DFT results

GGA-PBEsol predicts that the (110) B3 aluminum phosphide surface (17.5 Å thick) has an E_vac − E_CBM of 4.62 eV.
r²SCAN predicts that the neutral Zr vacancy in TiZrSi4 (space group Amm2, no. 38) (30 atoms per supercell, pure elements as reference) has a ΔEf of 3.90 eV.
r²SCAN gives a Sn-on-Al substitution (site 2 of 2) in GaInAl2O6 (space group R3, no. 146) (site fraction 1/8) a unit cell dimension a of 5.070 Å, a lattice parameter c of 13.52 Å, an average distance from the dopant site to its 6 nearest neighbors of 2.082 Å and a relative change in volume per atom of 3.895 %.
GGA-PBEsol gives the (11-20) cesium hexafluorobromate surface (space group R-3, no. 148) (8.0 Å thick) an E_surf of 0.06 J/m².
DFT-LDA predicts that C substituting for N in rock-salt ZrN (space group Fm-3m) (1 in 16) has a D(E) averaged from about 0.4 eV below to about 0.4 eV above EF of 0.314 states/eV per atom.
DFT-LDA gives neutral Zr on the Se site (site 4 of 5) in a sheet of ZrHf2Se5Te (supercell size: 27 atoms) (remark: doubtful) a work function φ of 4.37 eV.
GGA-PBEsol gives Mn substituting for Cr in WCrSi4 (space group C2/m) (1 in 6) a unit cell dimension a of 8.267 Å, a b-axis length of 3.144 Å, a lattice parameter c of 6.246 Å, an average distance from the dopant site to its 10 nearest neighbors of 2.529 Å and a relative change in volume per atom of -0.175 %.
RPBE gives CsZnBr3 (space group P63/mmc) an electron band mass of 0.37 mₑ.
GGA-PBEsol predicts that the (010) NbTa2N3 surface (space group Amm2, no. 38) (4.4 Å thick) has a work function φ of 4.12 eV.
DFT-LDA gives the (11-20) Al5P4As surface (space group R3m, no. 160) (3.9 Å thick) an E_vac − E_CBM of 4.02 eV.
PBE+D4 gives AlIn3N4 (space group Pm, no. 6) a calculated width of the largest electronic gap close to EF of 0.399 eV and a calculated HOMO-LUMO gap of 0.399 eV.
PET-OMat-S (machine-learned potential) gives GaIn3P4 (space group P-43m, no. 215) an atomic volume of 25.0 Å³/atom.
PET-OMat-S (machine-learned potential) predicts that Nb3Sb (space group Pm-3n, no. 223) has an incompressibility of 154 GPa.
GGA-PBE predicts that NaLi3Sb2Nb2O12 (space group R3, no. 146) has an enthalpy of formation of -2.05 eV/atom.
r²SCAN predicts that CuCo2 (space group P-3m1, no. 164) has a D(E) averaged from about 0.4 eV below to about 0.4 eV above EF of 0.635 states/eV per atom, a spin polarization near the Fermi level of -57.53 % and a maximum spin magnetic moment on a single atom of 1.807 μ_B.
optB88-vdW gives a Pb-on-In substitution in indium fluoride (space group R-3c, no. 167) (site fraction 1/8) (remark: doubtful) a calculated width of the largest electronic gap close to EF of 2.138 eV. When undoped InF3 (R-3c) is measured, the band gap is 8.2 eV.
GGA-PBEsol gives the (010) hafnium titanate surface (space group P2_12_12, no. 18) (10.1 Å thick) a calculated VBM–CBM gap of 2.86 eV. In experiments on HfTiO4 (orthorhombic, Pbcn), the optical gap is 3.42 eV (film, annealed, indirect allowed transition, XPS Hf:Ti 0.38:0.62, optical absorption).
GGA-PBEsol predicts that the (110) surface of B2 RhAl (space group Pm-3m) (10.6 Å film) (remark: doubtful: it includes the strain energy of another functional's geometry) has an E_surf of 2.10 J/m².
GGA-PBEsol gives Zr2S3O (space group Pmc2_1, no. 26) an atomic volume of 15.5 Å³/atom.
GGA-PBEsol predicts that the (001) aluminum surface (6.0 Å thick) (remark: doubtful) has a D(E) averaged from about 0.2 eV below to about 0.2 eV above EF of 0.370 states/eV per atom.
HSE gives the (0001) lithium bismuthide surface (space group P6_3/mmc, no. 194) (16.9 Å thick) a valence band maximum below the vacuum level of 3.26 eV. In experiments on Li3Bi (Fm-3m), the ionisation energy is 3.6 eV (photoemissive threshold).
r²SCAN predicts that the (001) beta-TaNO surface (space group P2_1/c, no. 14) (10.2 Å thick) (remark: doubtful: it includes the strain energy of another functional's geometry) has an E_surf of 1.82 J/m².
GGA-PBEsol gives a Pd-on-Ni substitution (site 2 of 3) in Al4CuNi3 (space group P4/mmm, no. 123) (site fraction 1/12) a unit cell dimension a of 4.085 Å, a lattice parameter c of 5.825 Å, an average distance from the dopant site to its 8 nearest neighbors of 2.580 Å and a relative change in volume per atom of 1.349 %.
GGA-PBEsol predicts that the (101) nickel(II) sulfide surface (space group P4_2/mmc, no. 131) (5.7 Å thick) has a work function φ of 5.47 eV.
GGA-PBE predicts that hexagonal zirconium ruthenium phosphide has a D(E) averaged from about 0.4 eV below to about 0.4 eV above EF of 0.531 states/eV per atom.
DFT-LDA predicts that the neutral O vacancy (next to 2 Ti) in SnTiPb2O6 (space group Amm2, no. 38) (30 atoms per supercell, pure elements as reference) has a ΔEf of 4.93 eV.
DFT-LDA gives the (11-20) ZnCdMgO3 surface (space group P3m1, no. 156) (6.3 Å thick) a valence band maximum below the vacuum level of 5.55 eV.
r²SCAN predicts that neutral interstitial B in Ti3O (space group P-31c, no. 163) (supercell size: 48 atoms) has a maximum atomic displacement in the host lattice of 0.024 Å.
HSEsol gives Cd substituting for Al in In2AlN3 (space group P3m1) (1 in 4) (remark: doubtful: a missing or small moment may come from starting with too little spin, or none) a calculated width of the largest electronic gap close to EF of 1.147 eV, a calculated HOMO-LUMO gap of 0.000 eV, a M_tot per cell of 0.000 μ_B and a maximum spin magnetic moment on a single atom of 0.001 μ_B.
GGA-PBE gives Ga substituting for Si (site 1 of 2) in HfZrSi2O8 (space group I-4m2) (1 in 6) (remark: doubtful: the moment doesn't fit the electron count, so bands are partly filled on this k-mesh) a M_tot per cell of 0.795 μ_B and a maximum spin magnetic moment on a single atom of 0.082 μ_B.
optB88-vdW predicts that Ti3CN2 (space group I4/mmm, no. 139) has a D(E) averaged from about 0.4 eV below to about 0.4 eV above EF of 0.349 states/eV per atom.
GGA-PBE predicts that the (11-20) Al2AgNi surface (space group R3m, no. 160) (8.6 Å thick) has an average nearest-neighbor distance of 2.532 Å, an extent of the slab's atomic coordinates along the surface normal of 7.212 Å and a min. internuclear distance of 2.299 Å.